{"compound": "BaCaBiSbO6", "space_group": "R3", "method": "DFT-r2SCAN", "⟨ε_∞⟩": 4.740, "static refractive index n(0) averaged over directions": 2.177, "optical anisotropy Δn (n_e − n_o)": -0.083}
{"compound": "Sr2CAs2BrI", "space_group": "Cm", "method": "DFT-PBEsol", "remark": "doubtful", "⟨ε_∞⟩": 6.069, "static refractive index n(0) averaged over directions": 2.463}
{"compound": "Rb2SeCl4IBr", "space_group": "#107", "system": "+1.5% [100]/[001] shear strain", "method": "DFT-PBEsol", "⟨ε_∞⟩": 4.301, "static refractive index n(0) averaged over directions": 2.074}
{"compound": "MgBeSi2As4", "space_group": "#82", "method": "DFT-PBEsol", "remark": "doubtful", "⟨ε_∞⟩": 11.05, "static refractive index n(0) averaged over directions": 3.325}
{"compound": "KRb2Ag3Sb2", "space_group": "#166", "method": "HLE16", "⟨ε_∞⟩": 5.511, "static refractive index n(0) averaged over directions": 2.348}
{"compound": "ordered MgSe0.75Te0.25", "space_group": "#8", "method": "EV93", "⟨ε_∞⟩": 4.493, "static refractive index n(0) averaged over directions": 2.120}
{"compound": "ordered In0.25Ga0.75P", "space_group": "#38", "method": "DFT-r2SCAN", "⟨ε_∞⟩": 8.975, "static refractive index n(0) averaged over directions": 2.996}
{"compound": "FrCsAt2", "space_group": "#123", "method": "r2SCAN+D3(BJ)-ATM", "⟨ε_∞⟩": 3.514, "static refractive index n(0) averaged over directions": 1.875, "optical anisotropy Δn (n_e − n_o)": 0.000}
{"compound": "BaSrMoWO8", "space_group": "#119", "method": "DFT-PBEsol", "⟨ε_∞⟩": 3.170, "static refractive index n(0) averaged over directions": 1.780, "optical anisotropy Δn (n_e − n_o)": 0.109}
{"compound": "Na3AgBr3I", "space_group": "#221", "method": "DFT-PBEsol", "⟨ε_∞⟩": 3.908, "static refractive index n(0) averaged over directions": 1.977, "optical anisotropy Δn (n_e − n_o)": 0.000}
{"compound": "rock-salt baria", "space_group": "#225", "system": "(001) in-plane biaxial strain of -1.2%", "method": "EV93", "⟨ε_∞⟩": 4.022, "static refractive index n(0) averaged over directions": 2.006, "optical anisotropy Δn (n_e − n_o)": -0.018, "experiment": "unstrained BaO (Fm-3m): electronic permittivity = 4 (298 K); unstrained BaO (cubic, Fm-3m): refractive index = 1.9841 (single crystal, at 589 nm, 298 K)"}
{"compound": "Ac4SeS3Br4", "space_group": "#121", "method": "DFT-r2SCAN", "⟨ε_∞⟩": 4.490, "static refractive index n(0) averaged over directions": 2.119, "optical anisotropy Δn (n_e − n_o)": -0.096}
{"compound": "CsYIn2I6", "space_group": "#146", "method": "DFT-r2SCAN", "⟨ε_∞⟩": 4.118, "static refractive index n(0) averaged over directions": 2.029}
{"compound": "YLiO2", "space_group": "#194", "method": "DFT-PBEsol", "⟨ε_∞⟩": 3.474, "static refractive index n(0) averaged over directions": 1.864, "optical anisotropy Δn (n_e − n_o)": -0.236}
{"compound": "CsRbAuSb", "space_group": "#11", "method": "DFT-PBEsol", "remark": "doubtful", "⟨ε_∞⟩": 7.501, "static refractive index n(0) averaged over directions": 2.739}
{"compound": "ZrTi2Ni3Si3", "space_group": "#156", "method": "DFT-r2SCAN", "remark": "doubtful", "⟨ε_∞⟩": 19.16, "static refractive index n(0) averaged over directions": 4.378}
{"compound": "Mg2AuGaSe4", "space_group": "#121", "method": "DFT-PBEsol", "remark": "doubtful", "⟨ε_∞⟩": 7.915, "static refractive index n(0) averaged over directions": 2.813}
{"compound": "delafossite silver aluminium oxide", "space_group": "#166", "method": "DFT-r2SCAN", "⟨ε_∞⟩": 5.311, "static refractive index n(0) averaged over directions": 2.304}
{"compound": "LaPbSbO6", "space_group": "#149", "method": "SOGGA11", "⟨ε_∞⟩": 3.966, "static refractive index n(0) averaged over directions": 1.992, "optical anisotropy Δn (n_e − n_o)": -0.135}
{"compound": "NaRbBi2Se4", "space_group": "#5", "method": "r2SCAN+D3(BJ)-ATM", "⟨ε_∞⟩": 6.698, "static refractive index n(0) averaged over directions": 2.588}
{"compound": "LuGa4AlP6", "space_group": "#156", "method": "DFT-r2SCAN", "⟨ε_∞⟩": 8.904, "static refractive index n(0) averaged over directions": 2.984}
{"compound": "Ra3Sr3S5O", "space_group": "Cm", "method": "DFT-r2SCAN", "⟨ε_∞⟩": 4.318, "static refractive index n(0) averaged over directions": 2.078}
{"compound": "zinc-blende ZnSe", "space_group": "F-43m", "system": "+1.5% uniaxial strain along [001]", "method": "DFT (LDA)", "remark": "doubtful", "⟨ε_∞⟩": 7.508, "static refractive index n(0) averaged over directions": 2.740, "experiment": "unstrained ZnSe (F-43m): electronic permittivity = 5.7, refractive index = 2.4 (infrared)"}
{"compound": "CaMg3SnN4", "space_group": "#8", "method": "DFT-PBEsol", "remark": "doubtful", "⟨ε_∞⟩": 6.528, "static refractive index n(0) averaged over directions": 2.555}